DFT results

compound & case & functional & remark & result \\
\hline
Ta replacing Ru at the coincidence interface of RuAl(110) with O-terminated α-quartz SiO2(0001) & 1.26 nm² of interface per solute atom, surface cell ratio 10:6, relative rotation 0°, residual SiO2 strain 1.1% / -1% & r2SCAN & not checked against measurements; an idealized interface, with no sites tried inside the SiO2; the partner has distorted; may not be fully relaxed; the host has moments that may be an artifact; the interface was relaxed in a higher electronic state & E_seg at the most stable segregation site, relative to a substitutional site in bulk RuAl (negative if bound) -2.50 eV \\
P replacing Al at the coincidence heterointerface of RuAl(110) and the Ta-terminated (0001) face of WC-prototype TaN & 1.51 nm² of interface per solute atom, surface cell ratio 6:10, relative rotation 24.7°, residual TaN strain 1.6% / -0.5% & PBEsol & not checked against measurements; an idealized interface, with no sites tried inside the TaN & E_seg at the most stable segregation site, relative to a substitutional site in bulk RuAl (negative if bound) -0.57 eV \\
Ru-substituting Al at the [001] symmetric tilt Σ5 (310) grain boundary in CsCl-type RuAl & substituting on the most open Ru site, one antisite atom per 0.84 nm² & r2SCAN & not checked against measurements & solute binding energy relative to a substitutional site in bulk RuAl, negative if bound -0.97 eV \\